DFT results

We ran PBE+D3(BJ) on BiSbTe3 [C2/m] and found that its a is 20.21 Å, its cell length b is 4.327 Å, its unit-cell edge length c is 7.505 Å, its theoretical density is 7.279 g/cm^3, its nearest-neighbor distance averaged over all atoms is 3.044 Å and its β angle of the conventional unit cell is 97.07 degrees.
We ran GGA-PBE on Cd5SeTe4 [R3m] and found that its a is 4.624 Å, its unit-cell edge length c is 56.55 Å, its theoretical density is 5.479 g/cm^3, its nearest-neighbor distance averaged over all atoms is 2.808 Å and its min. internuclear distance is 2.686 Å.
We ran GGA-PBEsol on the N_C defect in Ti₄InAlC₂ [P-6m2] (site fraction 1/8) and found that its a is 3.068 Å, its unit-cell edge length c is 13.78 Å, its mean dopant–neighbour distance over the 6 closest atoms is 2.080 Å and its volume change per atom is -0.677 %.
We ran GGA-PBE on the Bi_Cd defect in PbCdTe₂ [R-3m] (x_Bi = 14.3%) and found that its a is 4.509 Å, its unit-cell edge length c is 22.08 Å, its mean dopant–neighbour distance over the 6 closest atoms is 3.159 Å and its volume change per atom is 1.446 %.
When Mg₄PdZn [C2/m] is calculated with GGA-PBE, the a is 10.66 Å, the cell length b is 3.324 Å, the unit-cell edge length c is 6.668 Å, the theoretical density is 3.983 g/cm^3, the nearest-neighbor distance averaged over all atoms is 2.770 Å and the β angle of the conventional unit cell is 108.4 degrees.
We ran GGA-PBEsol on the Hg_Tl defect in TlBiSe₂ [R-3m] (+2% biaxial strain in the (0001) plane (indexed on the ordered cell), 1 in 7) and found that its a is 4.322 Å, its unit-cell edge length c is 21.37 Å, its mean dopant–neighbour distance over the 6 closest atoms is 3.118 Å and its volume change per atom is -2.026 %.
When the In_Zr defect (site 1 of 2) in CeZr₃O₈ [Amm2] (site fraction 1/6) is calculated with GGA-PBEsol, the a is 3.680 Å, the cell length b is 7.228 Å, the unit-cell edge length c is 10.55 Å, the mean dopant–neighbour distance over the 8 closest atoms is 2.299 Å and the volume change per atom is 1.146 %.
When the Zn_Ga defect in Zr₂Ga [I4/mcm] (site fraction 1/8) is calculated with GGA-PBEsol, the a is 6.632 Å, the unit-cell edge length c is 5.373 Å, the mean dopant–neighbour distance over the 10 closest atoms is 2.818 Å and the volume change per atom is -0.203 %.